DFT results

Calculations on an isolated tantalum adatom on the (110) surface of molybdenum subjected to 1.5% tensile biaxial strain with r²SCAN+rVV10 yield a d_min(adatom–Mo) at the saddle point of the lowest-energy hopping path of 2.42 Å, a height h at the TS of the most favorable hop, above the top atom of the clean surface of 1.89 Å, a q_Bader(TS), lowest-barrier hop of 0.25 e and a magnitude of the adatom's Hirshfeld spin moment at the transition state of the lowest-barrier hop of 0.00 Bohr magnetons.